Simulation summary

transition-state theory on optB88-vdW//r2SCAN+rVV10 run on model SiOCH: methylated a-SiO2, 2.8 Si-CH3 nm⁻², 1.4 OH nm⁻², reaction [CHO2]* + Ru(EtCp)2 → EtCp* + [CHO2]Ru(EtCp) (Ru(EtCp)2 = bis(ethylcyclopentadienyl)ruthenium) at a full inhibitor layer of HCOOH (bound by HCOOH + OH* → CHO2* + H2O; 1.4 per nm²), less one molecule per cell,, A = 1.45 nm², P = 10 Pa (remark: not checked against measurements; from a constrained structure, not a true saddle; one patch of a glass that a learned potential made; the slab may have a lower form; with estimated vibrations) finished: log10 of the site-normalised net rate (s⁻¹) at 150 °C, parallel reactions not considered = -30.2, log10 of the site-normalised net rate (s⁻¹) at 250 °C, parallel reactions not considered = -24.6, log10 of the site-normalised net rate (s⁻¹) at 350 °C, parallel reactions not considered = -20.8